Crystal, Symmetry, measured, Functional, Result
wurtzite-derived BeSiN2, -, "density = 3.24 g/cm³ (298 K, X-ray)", DFT (r2SCAN), mass density 3.24 g cm⁻³; energy relative to competing phases -143 meV per atom; atomisation energy per atom 5.91 eV/atom
Y2Br3Cl3, R3, -, r2SCAN+rVV10, ΔHf -2.40 eV/atom